First-principles data

Calculations on InTaO<sub>3</sub> in C2/m with HSE yield a computed band gap of 2.22 eV. Calculations on AgCdGaTe<sub>3</sub> in Cc with DD-RSH-CAM with spin-orbit coupling yield a computed band gap of 1.23 eV. Calculations on Mg<sub>2</sub>HgZn<sub>2</sub>Se<sub>5</sub> in Cmc2<sub>1</sub> with HSE yield a computed band gap of 2.22 eV. Calculations on Zr4AlGe in I422 with r²SCAN yield a computed band gap of 0.00 eV.